Calculated properties

At the r2SCAN+rVV10 shifted to the HSE06 gap level, Cs2BeGeSe4 (space group Fddd) shows an absorption threshold for vertical transitions at α = 1 μm⁻¹ of 3.21 eV, a computed excess of the optical onset over the energy gap of 0.32 eV, an absorption threshold for vertical transitions at α = 10 μm⁻¹ of 3.83 eV, a direct absorption coefficient at 589 nm of 0.00 per μm and an ideal PCE at 0.5 μm absorber thickness (direct transitions only) of 2.6 %. According to r2SCAN+rVV10 shifted to the HSE06 gap, monoclinic C6H8CuN10O2 (space group P21/c) has an absorption threshold for vertical transitions at α = 1 μm⁻¹ of 4.17 eV, a computed excess of the optical onset over the energy gap of 0.13 eV, an absorption threshold for vertical transitions at α = 10 μm⁻¹ of 4.29 eV, a direct absorption coefficient at 589 nm of 0.00 per μm and an ideal PCE at 0.5 μm absorber thickness (direct transitions only) of 0.0 %. At the r2SCAN shifted to the HSE06 gap level, tetragonal Zn2GeS4 (space group I-42m) shows an absorption threshold for vertical transitions at α = 1 μm⁻¹ of 3.68 eV, a computed excess of the optical onset over the energy gap of 0.06 eV, an absorption threshold for vertical transitions at α = 10 μm⁻¹ of 4.08 eV, a direct absorption coefficient at 589 nm of 0.00 per μm and an ideal PCE at 0.5 μm absorber thickness (direct transitions only) of 0.7 %. At the r2SCAN+U shifted to the HSE06 gap level, PtCrSbO6 (space group P42nm) shows an absorption threshold for vertical transitions at α = 1 μm⁻¹ of 3.40 eV, a computed excess of the optical onset over the energy gap of 0.50 eV, an absorption threshold for vertical transitions at α = 10 μm⁻¹ of 4.25 eV, a direct absorption coefficient at 589 nm of 0.00 per μm and an ideal PCE at 0.5 μm absorber thickness (direct transitions only) of 2.3 %. According to r2SCAN+U shifted to the HSE06 gap, trigonal Na3Zn2NiF9 (space group P-3m1) has an absorption threshold for vertical transitions at α = 1 μm⁻¹ of 6.22 eV, a computed excess of the optical onset over the energy gap of 0.77 eV, an absorption threshold for vertical transitions at α = 10 μm⁻¹ of 6.93 eV, a direct absorption coefficient at 589 nm of 0.00 per μm and an ideal PCE at 0.5 μm absorber thickness (direct transitions only) of 0.0 %. According to r2SCAN+U shifted to the HSE06 gap, monoclinic Sr2UZrO6 (space group P21/c) has an absorption threshold for vertical transitions at α = 1 μm⁻¹ of 2.95 eV, a computed excess of the optical onset over the energy gap of 0.18 eV, an absorption threshold for vertical transitions at α = 10 μm⁻¹ of 6.10 eV, a direct absorption coefficient at 589 nm of 0.00 per μm and an ideal PCE at 0.5 μm absorber thickness (direct transitions only) of 4.8 %. According to r2SCAN+rVV10 shifted to the HSE06 gap, (C4H6O2N2)(C4H4O4) (space group P-1) has an absorption threshold for vertical transitions at α = 1 μm⁻¹ of 4.34 eV, a computed excess of the optical onset over the energy gap of 0.39 eV, an absorption threshold for vertical transitions at α = 10 μm⁻¹ of 5.25 eV, a direct absorption coefficient at 589 nm of 0.00 per μm and an ideal PCE at 0.5 μm absorber thickness (direct transitions only) of 0.0 %. According to r2SCAN+rVV10 shifted to the HSE06 gap, triclinic C16H15FN2O4 (space group P-1) has an absorption threshold for vertical transitions at α = 1 μm⁻¹ of 4.18 eV, a computed excess of the optical onset over the energy gap of 0.01 eV, an absorption threshold for vertical transitions at α = 10 μm⁻¹ of 4.28 eV, a direct absorption coefficient at 589 nm of 0.00 per μm and an ideal PCE at 0.5 μm absorber thickness (direct transitions only) of 0.0 %.